DFT results

We ran GGA-PBEsol on a single In adatom at a close-packed step of Rh(100) and found that its adatom energy at the step bottom relative to the terrace is -0.423 eV.